We ran ωB97M-V//ωB97X-D3(BJ) on the gas-phase dissociation SeCl(NiPr2)⁻ (in loosely held pieces) → SeCl + NiPr2⁻ (remark: not checked against measurements) and found that its D(0 K) is 3.37 eV.
When an O atom (bonded to 2 In and 1 Ga; 3.95 Å from the defect) at interstitial H (charge +1; as a hydroxyl; nearest metals Zn at 2.4 Å, Zn at 2.5 Å, In at 2.5 Å, Ga at 2.7 Å and In at 2.7 Å) in amorphous In-Ga-Zn oxide (In:Ga:Zn = 2:1:3) is calculated with r²SCAN (remark: not checked against measurements; a learned potential made the glass; includes a lasting rearrangement of the glass; without the cell's charged background, about 0.2 eV higher per unit of positive charge; with the core hole its sign may differ), the initial-state O 1s core-level binding energy shift relative to the O average in the defect-free film is 0.06 eV and the initial-state O 1s core-level binding energy shift relative to the same atom in the defect-free structure is -0.07 eV.
When the reactant complex of the gas-phase ligand exchange RuCl2(CO)3 + Zn(C2H5)2 → Ru(C2H5)Cl(CO)3 + Zn(C2H5)Cl (singlet) is calculated with ωB97M-V//ωB97X-D3(BJ) (remark: not checked against measurements), the enthalpy relative to the separated reactants at 298 K is -65.8 kJ/mol.
We ran rev-vdW-DF2//r2SCAN+rVV10 on the reaction PH3(g) → PH2* + H* (dissociative adsorption) at two bonded surface atoms (bare C and bare C) on otherwise hydrogen-terminated diamond(110) (1.07 nm² cell) (remark: not checked against measurements) and found that its E_ads of the unreacted molecule (negative = bound) is -0.25 eV and its reaction energy ΔE, separated reactants → product is -2.27 eV.
We ran r2SCAN ΔSCF on Ru at the Cd position in zinc-blende CdTe (space group F4̄3m) (charge +2, atom: Te with 1 Ru at 2.55 Å and 3 Cd at 2.98 Å, 2.6 Å from the defect) (remark: such values missed their lab check, which had only other elements) and found that its initial-state Te 3d binding-energy shift with respect to the pristine crystal is 1.15 eV.
When La-substituted Pbca Hf₀.₅Zr₀.₅O₂ (antipolar orthorhombic), La/(all cations) = 12.5%, compensating O vacancy site fraction = 3.12% (clamped to the polar phase's (111) plane at -2% biaxial strain, in its own lowest orientation, one quasi-random Hf14Zr14La4O62 cell) is calculated with HSE06 on r2SCAN+rVV10 geometries (remark: not checked against measurements), the calculated electronic band gap (counting any defect levels) is 5.41 eV.
When La on Zr's site in monoclinic ZrO2 (space group P21/c) (net spin 2 μB at charge +1 and 1 μB at charge 0) is calculated with DD-r2SCAN (remark: the same atoms are lower as another defect; from an extrapolated curve; such values missed their lab check), the relaxation energy in charge state +1, from the equilibrium geometry of charge state 0 is 1.01 eV and the Huang–Rhys factor S for relaxation in charge state +1 from the geometry of charge state 0 is 23.
When aqueous Si-O scission with OH⁻ as the etching species (Si(OSiH₃)(OH)₂-OSiH₃ cluster for SiO₂) (no further explicit waters, etchant at 1 mol/L, associative path) is calculated with ωB97M-V/C-PCM//B3LYP-D4 (remark: this method missed its lab check; with so few waters the barrier may be far off), the Gibbs energy of activation at 25 °C taken as the largest increase from the reactants or any preceding minimum is 49.8 kJ/mol and the decadic logarithm of the Eyring–Polanyi rate per bond in s⁻¹ at 25 °C with etchant at 1 mol dm⁻³ is 4.1.
When the O interstitial near the SiO₂/4H-SiC(11̄00) interface (0.1 Å into the amorphous SiO2 from interface 2, bonded to 1 C + 2 Si at charge +2, bonded to 2 Si at charge -2) is calculated with r²SCAN (remark: one site in one model; the same calculation in HSE06 missed its lab check), the thermodynamic charge-state transition energy (+1/0) measured from the valence band top of 4H-SiC is 0.69 eV.
We ran PBE0-D3(BJ)//ωB97X-D3(BJ) on the gas-phase ligand exchange NbBr5 + Al(N(CH3)2)3 → Nb(N(CH3)2)Br4 + Al(N(CH3)2)2Br (remark: not checked against measurements) and found that its ΔHTS (298 K, singlet, step 2 of 2, vs. separated reactants) is -104.7 kJ/mol.
We ran optB86b-vdW on r2SCAN geometries on In on Al's site in Ru2Al3 (space group I4/mmm) (the lowest of the inequivalent sites, rich limits set by the pure elements or spontaneous vacancies, ignoring other compounds) (remark: not checked against measurements) and found that its heat of solution of bulk indium at the Ru-rich limit is 0.53 eV and its heat of solution of bulk indium at the Al-rich limit is 1.65 eV.
We ran HSE06 on Mo at the Ti position in rutile TiO₂ (net spin 0 μB at charge +2 and 1 μB at charge +1) (remark: depends on the cell's size; the host also self-traps holes; such barriers missed their lab check, and real ones can be far lower) and found that its classical h⁺ capture barrier (CCD curve crossing, q_initial = +1) is 0.43 eV and its activation barrier for capture of a hole at charge +1, Marcus model is 0.31 eV.
When the reaction Si-H* + MgCp2 → Si-Mg(C5H5)* + CpH (ligand exchange on a hydrogen-ended surface) on Si₀.₅Ge₀.₅ (100) (2x1, H termination, 1 H/dimer atom) (1.22 nm² cell) is calculated with HSE06-D3(BJ)//r2SCAN+rVV10 (remark: not checked against measurements; one random arrangement of the alloy), the E_ads of the unreacted molecule (negative = bound) is -0.61 eV, the reaction energy ΔE, separated reactants → separated products is 0.44 eV, the energy of the adsorbed products relative to the separated reactants, before desorption is 0.00 eV and the desorption energy of the gas-phase product is 0.43 eV.
We ran DD-PBE0 on HSE06 geometries on the complex formed by F at the O position and Ti at the Hf position in zircon-type HfSiO₄ (charge -1, spin 1, about Cs symmetry, nucleus: Ti with 7 O at 2.11 to 2.36 Å, part of the defect and with the most spin) (remark: transition-metal guests' couplings missed their lab check; much of the isotropic part may be the PAW potential's error; the orbital term is left out, and may be large) and found that its ⁴⁷Ti Fermi contact term a_iso is 43.4 MHz.
We ran DD-r2SCAN on the complex formed by O at the C position and a Si vacancy in β-SiC (in its lowest form at each charge) (remark: the spin is unsure; not checked against measurements) and found that its defect relaxation volume for q = 0 is -1.2 Å3, its biaxial strain coefficient of the formation energy, (001) plane, tensile strain positive, charge state q = 0 is 24 meV/%, its rate of change of the formation energy with uniaxial-stress tensile strain along [110], q = 0, lowest value over orientations is -21 meV/% and its strain sensitivity of the defect formation energy under [110] uniaxial tensile stress, signed maximum over orientations (q = 0) is 47 meV/%.
When O2 adsorbed on amorphous Si3N4 with 4.3 F and 4.3 NH per nm² (coverage 0.86 per nm², reacted: split into O (on N) and O (on Si), 1 O-O bond opened) is calculated with HSE06-D3//r2SCAN+rVV10 (remark: not checked against measurements; one small patch, and a learned potential made the glass; the surface is metastable, as it has a lower form; other products may be lower), the E_ads for reactive adsorption from the gas phase (negative if exothermic) is -0.01 eV.